Calculated properties

[PBE] Pd2ZrGa (P63/mmc): net magnetic moment μ = 0.00 μB/atom
[HSE06] K3AsS4 (I-43m): theoretical minimum direct energy gap = 3.24 eV
[r2SCAN] CaBeF4 (I41/amd): bulk modulus K = 81 GPa
[r2SCAN] GeWO4 (I4_1/a): enthalpy of formation = -1.65 eV per atom